{"compound": "Ga2F3", "space_group": "C2/m, #12", "method": "r2SCAN-L", "calculated band gap [eV]": 2.29}